First-principles data

bis(hexafluoroacetylacetonato)copper adsorbed on α-cristobalite SiO2(101) with 4.9 single silanols per nm², coverage 0.61 per nm², intact | rev-vdW-DF2//r²SCAN+rVV10 (remark: the same calculation in r2SCAN+rVV10 missed its lab check) | adsorption energy (negative if bound): -0.99 eV